With r2SCAN, we obtain for the strontium bismuth oxide SrBi$_3$O$_7$ in Pnma, #62 (remark: the magnetic order is undecided) a magnetic moment per atom of 0.02 μ_B/atom.